Calculated properties

According to r2SCAN meta-GGA, neutral interstitial Ti (Tiᵢ) in orthorhombic hafnium titanate (space group Pnc2) (supercell of 24 atoms) has a net spin moment of the cell of 2 μB and a largest spin moment on one atom of 0.564 μB.
According to GAM, a Ni atom occupying a Mg lattice site (Ni_Mg) in antifluorite magnesium silicide (substituted fraction x = 1/16) (remark: doubtful) has a net spin moment of the cell of 0.296 μB and a largest spin moment on one atom of 0.117 μB.
According to DFT (PBEsol), a Cd atom occupying an Y lattice site (Cd_Y) in scheelite-type yttrium orthovanadate (substituted fraction x = 1/4) has a net spin moment of the cell of 0.998 μB and a largest spin moment on one atom of 0.088 μB.
According to r2SCAN+D3(BJ), a neutral At-on-Cd antisite (site 1 of 2) in CdAt2 (space group R-3m) (24-atom cell) (remark: doubtful: the moment doesn't fit the electron count, so bands are partly filled on this k-mesh) has a net spin moment of the cell of 1.444 μB and a largest spin moment on one atom of 0.545 μB.